Calculated properties

With rev-vdW-DF2, we obtain for scission of surface-bound Hf(HI)(NH)I₃ into surface-bound Hf(NH)I₃ and HI on the Hf/N termination of HfN(100) (remark: freeing the products takes more than this barrier; a reactant or product has no intact minimum) a Hf–I distance in the transition state, breaking bond of 4.37 Å, a modulus of the imaginary harmonic frequency of the transition structure on a rigid slab of 10 cm-1, a net adsorbate charge at the transition state from Bader analysis of -1.07 e and a ZPE(TS) − ZPE(reactant state) of -0.01 eV.

Calculations on the complex formed by a La monovacancy and an interstitial H atom (V_La–Hᵢ) in hexagonal lanthanum(III) oxide (charge -2, C1 but nearly Cs symmetry, atom: the defect's H, with 1 O as neighbours) with r2SCAN yield an Einstein frequency along the stiffest axis (all other atoms fixed) of 3618 cm-1, a middle principal Einstein frequency of the atom with the rest of the lattice held fixed of 605 cm-1 and an Einstein-oscillator wavenumber ν̃_E for one atom vibrating along its axis of smallest force constant in an otherwise rigid lattice of 510 cm-1.

Calculations on an O atom (of a hydroxyl; neighbours Zn at 2.06 Å (which has 4 O), In at 2.23 Å (6 O), In at 2.28 Å (5 O); H at 0.982 Å; 0.98 Å from the defect) at interstitial H (charge +1; as a hydroxyl; nearest metals In at 2.4 Å, Zn at 2.5 Å, In at 2.6 Å, Zn at 2.9 Å and In at 3.2 Å) in amorphous ternary oxide containing indium and zinc in a mole ratio of 5 to 1 (convolved with a 1 eV broadening function, energies calibrated on the observed peak of ZnO) with r2SCAN with a full core hole (remark: such values missed their lab check; a learned potential made the glass) yield an O K-edge onset energy (σ = 0.25 Mb) of 533.34 eV, a normalized first moment of the O K-edge XAS spectrum over 528–548 eV of 539.37 eV, a position of the 1st of 2 absorption peaks at the O K edge of 536.1 eV and an O K-edge absorption peak energy (2nd of 2 peaks) of 545.7 eV.

Calculations on the reaction Si-O + NH3 → Si-NH2 + H-O of one molecule with one Si-O bond in glassy TiSi₂O₆ (at a representative 1.6 Å Si–O bond, with the attacked Si coordinated by 4 O, and the leaving O by 1 Si and 2 Ti at 100° and 151° to that bond) with PBE0-D3(BJ) on r2SCAN+rVV10 geometries (remark: a learned potential made the glass) yield a calculated Γ-point band gap of the cell before the molecule is introduced of 5.79 eV and a calculated Γ–Γ gap of the periodic cell at the reactant-complex geometry of 5.58 eV.

Calculations on one N atom replacing one O atom in amorphous Ga-Zn oxide (Ga:Zn atomic ratio 1:2) (parent site O, CN = 3: Ga (1.77 Å), Zn (1.90 Å), Zn (1.96 Å)) with HSE06 (remark: a learned potential made the glass; not checked against measurements, and a related check on crystals missed; a single hole may be bound too weakly; one site in one model) yield an Ec − ε(0/+1) of 0.91 eV, an Ec − ε(−1/0) of 0.79 eV, an ε(0/+1) − Ev of 1.86 eV and an ε(−1/0) − Ev of 1.98 eV.

Calculations on the reaction SiH4(g) + H* → SiH3* + H2(g) (exchange with a surface group; the molecule's H atom bonds to the surface group's H atom, and the rest of the molecule stays on the surface) at a surface N atom on H-covered InN(0001̄) surface (H coverage of 3/4 monolayer, surface supercell of 1.30 nm²) with HSE06-D3(BJ)//r2SCAN+rVV10 (remark: not checked against measurements) yield a reactant adsorption energy (negative if bound) of -0.85 eV, a net reaction energy including product desorption, from separated reactants to separated products of -0.43 eV, a reaction energy from separated reactants to adsorbed products, before desorption of -0.56 eV and an energy cost of desorbing the gaseous product from the surface of 0.13 eV.

Calculations on Rh(hfac)(CO)2 adsorbed on Rh(111) precovered with 2.5 I per nm² (1.57 nm² cell, hfac: hexafluoroacetylacetonate) with rev-vdW-DF2 yield a q_ads (Bader) of -1.11 e, a work-function difference between the surface with and without the adsorbate of 0.55 eV and a harmonic ν_max of the adsorbate of 3061 cm-1.

With HSE06, we obtain for an interstitial Ni atom (Niᵢ) in monoclinic hafnium dioxide (P2₁/c, monoclinic) (spin-polarized, total moment 1 μB at charge state -1 and 0 μB at charge state -2) (remark: one charge is never the lowest (negative U); a lower electronic state was found; such values missed their lab check) an energy released on relaxing charge state -1 from the equilibrium geometry of charge state -2 to its own of 1.77 eV and an energy released on relaxing charge state -2 from the equilibrium geometry of charge state -1 to its own of 1.31 eV.